Computed values

crystal	case	functional	remark	highest occupied electronic level measured from that of the polar Pca2_1 film, with energies lined up at the anions [eV]	CBM position referenced to the CBM of the polar Pca21 film, using anion alignment [eV]
strontium-doped Hf₀.₅Zr₀.₅O₂, monoclinic P21/c polymorph, 3.12% cation-site substitution, 1.56% of O sites vacant as compensation	ε_xx = ε_yy = -1% referred to the polar phase's (111) plane, this phase's own lowest-energy orientation, one SQS realization, Zr₁₆Hf₁₅SrO₆₃	HSE06 on r2SCAN+rVV10 geometries	not checked against measurements; the monoclinic phase is strongly distorted	-0.02	0.22
non-polar orthorhombic HfO₂ (space group Pbcn) doped with 6.25 cat.% Ti	ε_xx = ε_yy = +1% referred to the polar phase's (001) plane, this phase's own lowest-energy orientation, one SQS realization, Hf₃₀Ti₂O₆₄	HSE06 on r2SCAN+rVV10 geometries	not checked against measurements	-0.19	0.07
Ce-doped antipolar orthorhombic Pbca Hf₀.₅Zr₀.₅O₂ with 12.5% of the cation sites occupied by Ce	ε_xx = ε_yy = +2% referred to the polar phase's (111) plane, this phase's own lowest-energy orientation, one SQS realization, Hf₁₄Zr₁₄Ce₄O₆₄	HSE06 on r2SCAN+rVV10 geometries	not checked against measurements	-0.05	0.02
P21/c-phase Hf₀.₅Zr₀.₅O₂ with an uncompensated oxygen-vacancy concentration of 3.12% of oxygen sites	ε_xx = ε_yy = -2% referred to the polar phase's (001) plane, this phase's own lowest-energy orientation, one SQS realization, Hf₁₆Zr₁₆O₆₂	HSE06 on r2SCAN+rVV10 geometries	not checked against measurements	0.50	-0.12
lanthanum-doped HfO₂, monoclinic P21/c polymorph, 12.5% cation-site substitution, 3.12% of O sites vacant as compensation	ε_xx = ε_yy = -2% referred to the polar phase's (001) plane, this phase's own lowest-energy orientation, one SQS realization, Hf₂₈La₄O₆₂	HSE06 on r2SCAN+rVV10 geometries	not checked against measurements; the polar phase is strongly distorted	-0.15	-0.33
tetragonal (P42/nmc) HfO2 with Sc on 6.25% of the cation sites and compensating vacancies on 1.56% of the O sites	clamped to the polar phase's (111) plane at -2% biaxial strain, in its own lowest orientation, one quasi-random Hf30Sc2O63 cell	HSE06 on r2SCAN+rVV10 geometries	not checked against measurements; the tetragonal cell is distorted, and is tetragonal only on average	-0.06	0.79
Ce-doped antipolar orthorhombic Pbca ZrO₂ with 12.5% of the cation sites occupied by Ce	ε_xx = ε_yy = 0% referred to the polar phase's (111) plane, this phase's own lowest-energy orientation, one SQS realization, Zr₂₈Ce₄O₆₄	HSE06 on r2SCAN+rVV10 geometries	not checked against measurements	-0.11	-0.01
polar orthorhombic (Pca21) HfO2 with La on 6.25% of the cation sites and Nb on 6.25% of the cation sites	clamped to the polar phase's (001) plane at -2% biaxial strain, in its own lowest orientation, one quasi-random Hf28La2Nb2O64 cell	HSE06 on r2SCAN+rVV10 geometries	not checked against measurements	-0.05	-0.08
antipolar orthorhombic (Pbca) HfO₂ doped with 12.5 cat.% Sc, charge-compensated by oxygen vacancies on 3.12% of the O sites	ε_xx = ε_yy = 0% referred to the polar phase's (001) plane, this phase's own lowest-energy orientation, one SQS realization, Hf₂₈Sc₄O₆₂	HSE06 on r2SCAN+rVV10 geometries	not checked against measurements	-0.09	-0.13
tetragonal (P42/nmc) HfO2 with Gd on 6.25% of the cation sites and compensating vacancies on 1.56% of the O sites	clamped to the polar phase's (001) plane at -1% biaxial strain, in its own lowest orientation, one quasi-random Hf30Gd2O63 cell	HSE06 on r2SCAN+rVV10 geometries	not checked against measurements; the tetragonal cell is distorted, and is tetragonal only on average; 4f levels left out	-0.07	1.18
monoclinic (P21/c) Hf0.5Zr0.5O2 with Er on 6.25% of the cation sites and compensating vacancies on 1.56% of the O sites	clamped to the polar phase's (001) plane at -2% biaxial strain, in its own lowest orientation, one quasi-random Hf15Zr15Er2O63 cell	HSE06 on r2SCAN+rVV10 geometries	not checked against measurements; 4f levels left out	-0.11	0.24
antipolar orthorhombic (Pbca) ZrO₂ doped with 6.25 cat.% Nd, charge-compensated by oxygen vacancies on 1.56% of the O sites	ε_xx = ε_yy = +2% referred to the polar phase's (001) plane, this phase's own lowest-energy orientation, one SQS realization, Zr₃₀Nd₂O₆₃	HSE06 on r2SCAN+rVV10 geometries	not checked against measurements; 4f levels left out	-0.06	0.16
polar orthorhombic (Pca21) Hf0.5Zr0.5O2 with uncompensated vacancies on 1.56% of the O sites	clamped to the polar phase's (111) plane at +2% biaxial strain, in its own lowest orientation, one quasi-random Hf16Zr16O63 cell	HSE06 on r2SCAN+rVV10 geometries	not checked against measurements	0.00	0.00
monoclinic (P21/c) HfO2 with Ce on 12.5% of the cation sites	clamped to the polar phase's (001) plane at -2% biaxial strain, in its own lowest orientation, one quasi-random Hf28Ce4O64 cell	HSE06 on r2SCAN+rVV10 geometries	not checked against measurements; the monoclinic phase is strongly distorted	-0.18	-0.02
monoclinic (P21/c) HfO2 with Al on 6.25% of the cation sites and Ta on 6.25% of the cation sites	clamped to the polar phase's (001) plane at -2% biaxial strain, in its own lowest orientation, one quasi-random Hf28Al2Ta2O64 cell	HSE06 on r2SCAN+rVV10 geometries	not checked against measurements	-0.04	-0.17
tetragonal (P42/nmc) ZrO2 with La on 6.25% of the cation sites and compensating vacancies on 1.56% of the O sites	clamped to the polar phase's (111) plane at -2% biaxial strain, in its own lowest orientation, one quasi-random Zr30La2O63 cell	HSE06 on r2SCAN+rVV10 geometries	not checked against measurements	-0.07	0.37